Calculated properties

At the PET-OMat-S (machine-learned potential) level, Ti<sub>4</sub>Cu<sub>3</sub>Ag<sub>3</sub> (No. 38) (remark: not the ground state) shows a volume per atom of 15.8 Å3/atom.